Formula & Case & Functional & Remark & O 1s binding energy shift in the initial-state approximation, relative to the O mean in the pristine film [eV] & O 1s binding energy shift in the initial-state approximation, relative to the same atom without the defect [eV] \\
\hline
amorphous 3:2:1 indium-gallium-zinc oxide & O atom (bonded to 2 In, 1 Ga and 1 Zn; 2.72 Å from the defect) at an O vacancy (charge 0; the missing O was bonded to 3 In and 1 Zn; nearest metals In at 1.9 Å, Zn at 1.9 Å, In at 2.1 Å, In at 3.2 Å and Zn at 3.5 Å) & r2SCAN & not checked against measurements; a learned potential made the glass; it may ionize in a larger cell; with the core hole its sign may differ & -0.23 & 0.25 \\
amorphous Ga-Zn-O with Ga:Zn = 2:1 & O atom (neighbours Ga at 1.81 Å (which has 4 O), Zn at 1.90 Å (4 O), Zn at 1.90 Å (4 O); 3.13 Å from the defect) at an O vacancy (charge +2; the missing O was bonded to 2 Ga and 2 Zn; nearest metals Ga at 2.1 Å, Zn at 2.2 Å, Ga at 2.4 Å, Ga at 3.5 Å and Zn at 3.5 Å) & r2SCAN & not checked against measurements; a learned potential made the glass; includes a lasting rearrangement of the glass; without the cell's charged background, about 0.2 eV higher per unit of positive charge; with the core hole its sign may differ & -0.50 & -1.00 \\